formula	space group	case	method	result
cubic TiFeLaPbO₆	F4̄3m, no. 216	-	MACE-MPA-0 (machine-learned potential)	lowest optical phonon at the zone centre (negative if imaginary) -188.5 cm⁻¹
rhombohedral copper aluminum titanium oxide CuAlTi₂O₆	R3, no. 146	biaxially strained by +2.4% in the (0001) plane	DFT-r2SCAN	lowest optical phonon at the zone centre (negative if imaginary) 77.72 cm⁻¹
rhombohedral indium gallium sulfide InGaS₃	R32, no. 155	-	DFT (LDA)	lowest optical phonon at the zone centre (negative if imaginary) 65.07 cm⁻¹
monoclinic tin lead silicide Sn₂PbSi	P2₁/m, no. 11	-	DFT-r2SCAN	lowest optical phonon at the zone centre (negative if imaginary) 25.89 cm⁻¹
cubic AlLaO₃	-	-	DFT-PBEsol	lowest optical phonon at the zone centre (negative if imaginary) 147.8 cm⁻¹
hexagonal diamond Si	P63/mmc	+1% biaxial strain in the (10-10) plane, other dimensions held	DFT-PBE	lowest optical phonon at the zone centre (negative if imaginary) 106.9 cm⁻¹
orthorhombic ordered Cd₀.₂Mg₀.₈S₀.₂Se₀.₈	Imm2, no. 44	-	DFT-PBEsol	lowest optical phonon at the zone centre (negative if imaginary) 41.64 cm⁻¹; mean electronic relative permittivity 5.042; long-wavelength refractive index (mean over directions) 2.245
monoclinic AsPTe₃	C2/m, no. 12	-	r2SCAN+rVV10	lowest optical phonon at the zone centre (negative if imaginary) 37.01 cm⁻¹
rhombohedral lead zinc selenide PbZnSe₂	R3̄m, no. 166	-	DFT-PBEsol	lowest optical phonon at the zone centre (negative if imaginary) 32.34 cm⁻¹
Sc2InN3	Immm	-	DFT (LDA)	lowest optical phonon at the zone centre (negative if imaginary) 140.7 cm⁻¹
tetragonal strontium titanium tin oxide Sr₂TiSnO₆	I4/m, no. 87	P = 8 GPa	DFT-PBE	lowest optical phonon at the zone centre (negative if imaginary) -29.30 cm⁻¹; mean electronic relative permittivity 4.901; long-wavelength refractive index (mean over directions) 2.214; birefringence (extraordinary less ordinary index) 0.020
tetragonal SiS₂	-	biaxially strained by +1.6% in the (001) plane	PET-OMAD-S (machine-learned potential)	lowest optical phonon at the zone centre (negative if imaginary) 108.8 cm⁻¹